Simulation summary

Within PBEsol, Ti₃MoCN₃ (Amm2) is found to have a cell parameter a of 2.995 angstrom, a length of lattice vector b of 5.998 angstrom, a cell parameter along the c axis of 8.517 angstrom, a density of 6.373 g/cm3, a mean NN distance of 2.079 angstrom and a minimum first-shell coordination distance d_min of Mo of 2.069 angstrom.

Within PBEsol, ordered In₀.₇₅Al₀.₂₅Sb (Pmm2) (+0.75% (100) biaxial strain) is found to have a V/N of 33.2 A^3/atom.

cubic perovskite CsCdF3 (Pm-3m) (-2% biaxial strain in the (001) plane) was studied in PBEsol (remark: doubtful), where its ΔE vs. the undeformed cell equals 6.363 meV/atom.

Within PBEsol, KScSn2O6 (P4/mmm) is found to have a calculated minimum direct band gap of 2.304 eV.

Within PBE, Pb₂Si₆CGe₇ (P3m1) is found to have an electronic density of states near the Fermi level (within about 0.4 eV) of 0.207 states/eV per atom.

ordered Cd₀.₅Zn₀.₅WO₄ (P2) (-2% (001) biaxial strain) was studied in PBEsol, where its calculated minimum direct band gap equals 2.870 eV.

Within PBEsol, BaLaFe2O6 (Fm-3m) (no spin) is found to have a cell parameter a of 7.636 angstrom, a density of 7.220 g/cm3 and a mean NN distance of 2.067 angstrom.

Within PBE, ordered Sn₀.₅Ge₀.₅ (P3m1) is found to have an electronic density of states near the Fermi level (within about 0.2 eV) of 0.536 states/eV per atom and a mean Fermi velocity ⟨v_F⟩ of 9.613 10⁵ m/s.